DFT results

Ni₃Si₂ (Cmcm), (1 0 0) surface plane by RPBE (remark: on (100), next to Ni) → RPBE activation energy for H₂O dissociation from the gas phase 0.84 eV, RPBE activation energy for H₂O* dissociation 1.04 eV, RPBE energy of the H₂O dissociation transition state relative to the gas-phase molecule and clean surface 0.84 eV, E_ads(dissociated H₂O, adjacent fragments, RPBE) 0.08 eV
WPt3 (P-3m1), (0001) surface by RPBE (remark: on (0001), next to Pt) → RPBE activation energy for H₂O dissociation from the gas phase 1.38 eV, RPBE energy of the H₂O dissociation transition state relative to the gas-phase molecule and clean surface 1.38 eV, E_ads(dissociated H₂O, adjacent fragments, RPBE) 1.04 eV
NiPt₇ (Fm-3m), (1 1 1) surface plane by RPBE (remark: on the NiPt3 side of (111), O next to Ni, H to Pt) → RPBE activation energy for H₂O dissociation from the gas phase 0.75 eV, RPBE activation energy for H₂O* dissociation 0.99 eV, RPBE energy of the H₂O dissociation transition state relative to the gas-phase molecule and clean surface 0.75 eV
Zr₁₄N₁₅ (P-3m1), (0001) surface plane by RPBE (remark: on (0001), O next to Zr, H to N and Zr) → RPBE activation energy for H₂O dissociation from the gas phase 0.31 eV, RPBE energy of the H₂O dissociation transition state relative to the gas-phase molecule and clean surface 0.31 eV
Ti₃Pt₂C₂ (R-3m), (0001) surface plane by RPBE (remark: on (0001), next to Pt) → RPBE activation energy for H₂O dissociation from the gas phase 1.54 eV, RPBE energy of the H₂O dissociation transition state relative to the gas-phase molecule and clean surface 1.54 eV
GeAs (R3m), (0001) surface by RPBE (remark: on the first side of (0001), O next to Ge, H to As) → RPBE activation energy for H₂O dissociation from the gas phase 1.20 eV, RPBE energy of the H₂O dissociation transition state relative to the gas-phase molecule and clean surface 1.20 eV, E_ads(dissociated H₂O, adjacent fragments, RPBE) 0.48 eV
Li₂CuP (P6₃/mmc), (0001) surface plane by RPBE (remark: on (0001), O next to Li, H to Li and P) → RPBE activation energy for H₂O dissociation from the gas phase 0.16 eV, RPBE activation energy for H₂O* dissociation 0.57 eV, RPBE energy of the H₂O dissociation transition state relative to the gas-phase molecule and clean surface 0.16 eV